compound	system	functional	remark	result
AlAs (F-43m) with a substitutional selenium concentration of 1.4×10²¹ cm⁻³ (6.25% of the arsenic sublattice)	neutral dopants in a periodic supercell, undoped r2SCAN lattice parameters, without SOC	HSE06 on r2SCAN geometries	not checked against measurements	E_F relative to the CB edge 0.499 eV
cerium-doped cubic SrTiO3 (space group Pm-3m), 6.25% Sr-site substitution, 1.0×10²¹ cm⁻³	neutral dopants in a periodic supercell, undoped r2SCAN lattice parameters, without SOC	TASK on r2SCAN geometries	not checked against measurements; forms that distort the whole host were lower	penetration of the Fermi level into the conduction band of the impurity-free host with as many electrons in a uniform positive background 0.140 eV
InSb (F-43m) with Te replacing 3.12% of the Sb atoms (4.5×10²⁰ cm⁻³)	periodically arranged neutral impurities, cell dimensions from r2SCAN+rVV10 for the undoped crystal, no spin-orbit interaction	r2SCAN meta-GGA	not checked against measurements; the sampled k-points may miss some valleys	penetration of the Fermi level into the conduction band of the impurity-free host with as many electrons in a uniform positive background 0.938 eV
orthorhombic MgZnO2 (Pmc2₁) doped with Ga at 3.12% of the Zn sites, i.e. 6.6×10²⁰ Ga per cm³	periodically doped ordered alloy, neutral impurities, r2SCAN cell parameters from before doping, excluding SOC	LAK on r2SCAN geometries	not checked against measurements	penetration of the Fermi level into the conduction band of the impurity-free host with as many electrons in a uniform positive background 0.741 eV
P4̅m2 InAlP2 with Se at 6.8×10²⁰ cm⁻³ on 3.12% of P sites	periodically doped ordered alloy, neutral impurities, r2SCAN cell parameters from before doping, excluding SOC	TASK on r2SCAN geometries	not checked against measurements; the sampled k-points may miss some valleys	E_F relative to the CB edge 0.158 eV
rutile GeO2:Cl (P42/mnm) with Cl_O on 3.12% of O sites, 2.2×10²¹ cm⁻³	neutral dopants in a periodic supercell, undoped r2SCAN lattice parameters, without SOC	HSE06 on r2SCAN geometries	not checked against measurements	ε_F − ε_c for rigid undoped-host bands at matched electron concentration 1.595 eV; rigid-band density of states at the Fermi level of the undoped host at the same electron concentration 2.9e+21 per eV per cm³
3C-SiC (F-43m) with S on 1.56% of the Si sites (7.6×10²⁰ cm⁻³)	periodic array of neutral dopants, at the undoped r2SCAN lattice, site symmetry -43m, no spin-orbit coupling	TASK on r2SCAN geometries	not checked against measurements; another form is close in energy, and other methods may prefer it	penetration of the Fermi level into the conduction band of the impurity-free host with as many electrons in a uniform positive background 0.691 eV
InSb (F-43m) with S replacing 3.12% of the Sb atoms (4.5×10²⁰ cm⁻³)	periodically arranged neutral impurities, cell dimensions from r2SCAN+rVV10 for the undoped crystal, no spin-orbit interaction	HSE06 on r2SCAN geometries	not checked against measurements; the sampled k-points may miss some valleys	penetration of the Fermi level into the conduction band of the impurity-free host with as many electrons in a uniform positive background 0.973 eV
Zn2SnO4 (P4122) with Zr on 6.25% of the Zn sites (1.5×10²¹ cm⁻³)	periodic array of neutral dopants, site beside 6 O, at the undoped r2SCAN lattice, site symmetry 2, no spin-orbit coupling	TASK on r2SCAN geometries	not checked against measurements; another form is close in energy, and other methods may prefer it	E_F relative to the CB edge 1.706 eV
AlAs (F-43m) with Si replacing 3.12% of the Al atoms (6.8×10²⁰ cm⁻³)	neutral dopants in a periodic supercell, undoped r2SCAN lattice parameters, without SOC	HSE06 on r2SCAN geometries	not checked against measurements	penetration of the Fermi level into the conduction band of the impurity-free host with as many electrons in a uniform positive background 0.344 eV
orthorhombic Pmc2₁ MgZnO2 with Ga at 2.6×10²¹ cm⁻³ on 12.5% of Zn sites	periodically doped ordered alloy, neutral impurities, r2SCAN cell parameters from before doping, excluding SOC	LAK on r2SCAN geometries	not checked against measurements	ε_F − ε_c for rigid undoped-host bands at matched electron concentration 1.553 eV; rigid-band density of states at the Fermi level of the undoped host at the same electron concentration 3.4e+21 per eV per cm³
InSb (F-43m) with Sn replacing 1.56% of the In atoms (2.3×10²⁰ cm⁻³)	periodically arranged neutral impurities, cell dimensions from r2SCAN+rVV10 for the undoped crystal, no spin-orbit interaction	r2SCAN meta-GGA	not checked against measurements	ε_F − ε_c for rigid undoped-host bands at matched electron concentration 0.842 eV; rigid-band density of states at the Fermi level of the undoped host at the same electron concentration 1.9e+21 per eV per cm³
tantalum-doped cubic SrTiO3 (space group Pm-3m), 6.25% Ti-site substitution, 1.0×10²¹ cm⁻³	neutral dopants in a periodic supercell, undoped r2SCAN lattice parameters, without SOC	TASK on r2SCAN geometries	not checked against measurements; forms that distort the whole host were lower	E_F relative to the CB edge 0.142 eV
CdTe (F-43m) with Cl replacing 1.56% of the Te atoms (2.3×10²⁰ cm⁻³)	periodically arranged neutral impurities, cell dimensions from r2SCAN+rVV10 for the undoped crystal, no spin-orbit interaction	LAK on r2SCAN geometries	not checked against measurements	ε_F − ε_c for rigid undoped-host bands at matched electron concentration 0.747 eV; rigid-band density of states at the Fermi level of the undoped host at the same electron concentration 7.1e+20 per eV per cm³
InGaZnO4 (R3m) with Br on 6.25% of the O sites (3.1×10²¹ cm⁻³)	crystal with Ga and Zn in separate layers, periodic array of neutral dopants, site beside 1 Ga and 3 Zn, at the undoped r2SCAN lattice, site symmetry 3m, no spin-orbit coupling	LAK on r2SCAN geometries	not checked against measurements; the structure may be peculiar to so small a cell; the Fermi level is uncertain	E_F relative to the CB edge 1.720 eV
wurtzite CdSe (P63mc) with Br on 2.78% of the Se sites (4.9×10²⁰ cm⁻³)	periodic array of neutral dopants, at the undoped r2SCAN+rVV10 lattice, no spin-orbit coupling	r2SCAN meta-GGA	not checked against measurements	E_F relative to the CB edge 1.082 eV
AlP (F-43m) with S replacing 3.12% of the P atoms (7.6×10²⁰ cm⁻³)	neutral dopants in a periodic supercell, undoped r2SCAN lattice parameters, without SOC	HSE06 on r2SCAN geometries	not checked against measurements	E_F relative to the CB edge 0.352 eV
orthorhombic Pmc2₁ MgZnO2 with Mo at 1.3×10²¹ cm⁻³ on 6.25% of Mg sites	ordered alloy, periodic array of neutral dopants, at the undoped r2SCAN lattice, site symmetry 1, no spin-orbit coupling	LAK on r2SCAN geometries	not checked against measurements; another form is close in energy, and other methods may prefer it	ε_F − ε_c for rigid undoped-host bands at matched electron concentration 1.084 eV; rigid-band density of states at the Fermi level of the undoped host at the same electron concentration 2.3e+21 per eV per cm³
InGaZnO4 (space group R3m) doped with 1.4×10²¹ cm⁻³ B on 11.1% of the Zn sites	Ga and Zn on separate crystal planes, periodically arranged neutral dopants, cell fixed to the undoped r2SCAN one, site point group m, spin-orbit interaction omitted	TASK on r2SCAN geometries	not checked against measurements; another form is close in energy, and other methods may prefer it	ε_F − ε_c for rigid undoped-host bands at matched electron concentration 1.249 eV; rigid-band density of states at the Fermi level of the undoped host at the same electron concentration 2.1e+21 per eV per cm³
lanthanum-doped cubic SrTiO3 (space group Pm-3m), 6.25% Sr-site substitution, 1.0×10²¹ cm⁻³	neutral dopants in a periodic supercell, undoped r2SCAN lattice parameters, without SOC	TASK on r2SCAN geometries	not checked against measurements; forms that distort the whole host were lower	ε_F − ε_c for rigid undoped-host bands at matched electron concentration 0.137 eV; rigid-band density of states at the Fermi level of the undoped host at the same electron concentration 1.5e+22 per eV per cm³
GaP (F-43m) with Sn on 1.56% of the Ga sites (3.9×10²⁰ cm⁻³)	periodic array of neutral dopants, at the undoped r2SCAN lattice, no spin-orbit coupling	LAK on r2SCAN geometries	not checked against measurements	ε_F − ε_c for rigid undoped-host bands at matched electron concentration 0.138 eV; rigid-band density of states at the Fermi level of the undoped host at the same electron concentration 4.5e+21 per eV per cm³
GaSb (F-43m) with S on 6.25% of the Sb sites (1.1×10²¹ cm⁻³)	periodic array of neutral dopants, at the undoped r2SCAN+rVV10 lattice, no spin-orbit coupling	HSE06 on r2SCAN geometries	not checked against measurements	ε_F − ε_c for rigid undoped-host bands at matched electron concentration 0.633 eV; rigid-band density of states at the Fermi level of the undoped host at the same electron concentration 6.3e+21 per eV per cm³
Zn2SnO4 (P4122) with Hf on 6.25% of the Zn sites (1.5×10²¹ cm⁻³)	periodic array of neutral dopants, site beside 6 O, at the undoped r2SCAN lattice, site symmetry 2, no spin-orbit coupling	HSE06 on r2SCAN geometries	not checked against measurements; another form is close in energy, and other methods may prefer it	ε_F − ε_c for rigid undoped-host bands at matched electron concentration 1.938 eV; rigid-band density of states at the Fermi level of the undoped host at the same electron concentration 3.4e+21 per eV per cm³
P63mc phase of ZnO incorporating 1.2×10²¹ Bi atoms per cm³ in place of 2.78% of its Zn atoms	neutral dopants in a periodic supercell, undoped r2SCAN lattice parameters, without SOC	TASK on r2SCAN geometries	not checked against measurements	penetration of the Fermi level into the conduction band of the impurity-free host with as many electrons in a uniform positive background 1.150 eV